First-principles data

Within DFT (r2SCAN), tetragonal CaCo₉Si₄ (I4/mcm) is found to have a resistivity–mean free path product along the worst axis of 30.2 ×10⁻¹⁶ Ω m² and a degree of spin polarization of the current of 90 %.
Within DFT (r2SCAN), AgSbSeS (P4/mmm) is found to have a resistivity–mean free path product along the worst axis of 59.2 ×10⁻¹⁶ Ω m².